First-principles data

## ScMg2Pt3 intermetallic (P4/mmm)
r2SCAN results
formation energy: -1.06 eV per atom

## lithium lanthanum neptunium oxide (LiLaNp2O8) (Cmmm)
r2SCAN results
energy above hull: 55 meV/atom
cohesive energy: 6.15 eV/atom
density: 7.03 g/cm³
formation energy with spin-orbit coupling: -3.115 eV/atom

## CoRh2Pt3 intermetallic (P21/m)
r2SCAN results
states at the Fermi level per eV per atom of its element (Co 3d): 0.68
states at the Fermi level per eV per atom of its element (Rh 4d): 1.21
states at the Fermi level per eV per atom of its element (Pt 5d): 0.69

## ScPdAg intermetallic (Cmcm)
r2SCAN results
calculated band gap: 0.00 eV

## rubidium lanthanum tungstate (C2/m)
r2SCAN results
mean Bader charge (Rb): 0.88 e
mean Bader charge (La): 2.31 e
mean Bader charge (W): 3.07 e
mean Bader charge (O): -1.17 e

## zirconium silicide (Zr10Si7) (P-31m)
r2SCAN results
elastic constant (C11): 268 GPa
elastic constant (C12): 82.0 GPa
elastic constant (C13): 69.1 GPa
elastic constant (C33): 234 GPa
elastic constant (C44): 74.5 GPa
elastic constant (C15): 14.4 GPa

## holmium cobalt silicide (HoCoSi2) (Cmcm)
r2SCAN results
reflectance (450 nm): 40 %
reflectance (550 nm): 39 %
reflectance (633 nm): 44 %
reflectance (650 nm): 46 %

## Cu2Mn3Sn(PO4)6 (P1)
r²SCAN+U results
sizes of spin moments (with spin-orbit coupling, Cu): 0.75 μB
net spin moment (with spin-orbit coupling): 3.00 μB per formula unit

## La2Ag2Sn3 intermetallic (Cmcm)
r2SCAN results
states at Fermi level with spin-orbit coupling: 0.26 per eV per atom

## CaAgGa intermetallic (Pnma)
r2SCAN results
permittivity at 633 nm (ε1): -4.6
permittivity at 633 nm (ε2): 19

## niobium nickel boride (NbNi4B2) (Cmmm)
r2SCAN results
quadrupole coupling size (B): 0.284 MHz
highest NQR line (B): 0.142 MHz

## NbV2In intermetallic (P4/mmm)
r2SCAN results
resistivity times mean free path along worst axis: 61.0 ×10⁻¹⁶ Ω m²